First-principles data

SrCaBi₄O₈ [Cm] / DD-r2SCANH / calculated band gap: 4.50 eV